Calculated properties

| formula | system | method | remark | absolute IR intensity A per cell (E ∥ surface, both directions summed) [km/mol] |
|---|---|---|---|---|
| low-cristobalite SiO2(101) (single-silanol coverage: 4.9 nm⁻²) | band of the Si-O stretch of OH bonded to Si (mixed with the bend of OH bonded to Si; motion of the slab's own bonds; 6 modes per cell) at the reacting site before the step O-H* + SiMe3(NC4H8) → O-SiMe2(NC4H8)* + CH4, supercell cross-section 1.6 nm² | GGA-PBEsol | not checked against measurements; rough, from few k-points | 740 |